cubic Y2O3 (Ia-3), neutral O vacancy, 40-atom cell
functional: GGA-PBE
mean outward shift of the defect site's first shell of neighbours: 0.056 Å
largest shift of a host atom: 0.087 Å

ZrNbC₂ (zirconium niobium carbide) (#166), neutral V_Zr center, 28-atom cell
functional: r²SCAN
mean outward shift of the defect site's first shell of neighbours: 0.065 Å
largest shift of a host atom: 0.093 Å

Mg2AlIn (P2/m), neutral Al-on-Mg antisite (next to 4 Al, 2 In and 6 Mg), 32-atom cell
functional: GGA-PBEsol
mean outward shift of the defect site's first shell of neighbours: -0.039 Å
largest shift of a host atom: 0.079 Å

As2O5 (Fdd2), neutral O vacancy (site 3 of 3), 28-atom cell
functional: GGA-PBEsol
mean outward shift of the defect site's first shell of neighbours: -0.237 Å
largest shift of a host atom: 0.478 Å

HfTi₂VO₈ (hafnium titanium vanadium oxide) (#65), neutral Vac_O center (next to 1 Hf, 1 Ti and 1 V), 24-atom cell
functional: GGA-PBEsol
mean outward shift of the defect site's first shell of neighbours: 0.259 Å
largest shift of a host atom: 0.343 Å

MoWSe4 (P-3m1), neutral Se-on-Mo antisite, 36-atom cell
functional: PBE+D3(BJ)
mean outward shift of the defect site's first shell of neighbours: 0.140 Å
largest shift of a host atom: 0.193 Å

InScAlN₃ (indium scandium aluminum nitride) (#156), neutral Al_In center, 24-atom cell
functional: r²SCAN
mean outward shift of the defect site's first shell of neighbours: -0.120 Å
largest shift of a host atom: 0.123 Å

WMo3Se8 (P-6m2), neutral Mo-on-Se antisite (site 1 of 4), 36-atom cell
functional: rev-vdW-DF2
mean outward shift of the defect site's first shell of neighbours: -0.151 Å
largest shift of a host atom: 0.151 Å

NbTi₃O₈ (niobium titanium oxide) (#65), neutral V_O center (site 3 of 3), 24-atom cell
functional: r²SCAN
mean outward shift of the defect site's first shell of neighbours: 0.327 Å
largest shift of a host atom: 0.408 Å

Mg₄ZrSnSi₂N₈ (#1), neutral Sn_Si center (site 2 of 2), 32-atom cell
functional: GGA-PBE
mean outward shift of the defect site's first shell of neighbours: 0.263 Å
largest shift of a host atom: 0.283 Å

InGa₅As₅Sb (#156), neutral As_Ga center (site 5 of 5), 36-atom cell
functional: r²SCAN
mean outward shift of the defect site's first shell of neighbours: 0.141 Å
largest shift of a host atom: 0.159 Å

intermetallic Ru₂FeSn (#225), neutral Fe_Sn center, 32-atom cell
functional: GGA-PBEsol
mean outward shift of the defect site's first shell of neighbours: -0.102 Å
largest shift of a host atom: 0.102 Å